Calculated properties

At the r²SCAN level, Sn₂GeSi in C2/m, monoclinic shows a formation energy from the elements of 0.10 eV/atom.
According to PBEsol, Na4Cu2PSb in Amm2 has a formation energy from the elements of -0.30 eV/atom.
At the HSE06 level, GaPdPt₂ in P4/mmm, tetragonal shows a formation energy from the elements of -0.53 eV/atom.
At the LDA level, Cd₂SnNa₂Te₄ in C2/m, monoclinic shows a formation energy from the elements of -0.47 eV/atom.
According to LDA, CaGeP₂ in I4̄2d, tetragonal (remark: doubtful: it includes the strain energy of another functional's geometry) has a formation energy from the elements of -0.54 eV/atom.
At the r²SCAN level, Ga₂Ir₃Sr in P6/mmm, hexagonal shows a formation energy from the elements of -0.55 eV/atom.
At the r2SCAN+rVV10 level, Cu₆PdGe in P6̄m2, hexagonal shows a formation energy from the elements of -0.05 eV/atom.
At the PET-MAD-S 1.6+D3(BJ) (machine-learned potential) level, Ga2TeS4 in C2/m shows a formation energy from the elements of -0.63 eV/atom.